K-Ba-Sr compound K₂Ba₃Sr₃ (space group R3m, #160)
functional: GGA-PBE
volume: 62.6 Å³ per atom

La₃AgGeS₇ (space group P6₃, #173)
functional: GGA-PBEsol
hole mass (harmonic mean over directions): 1.053 m_e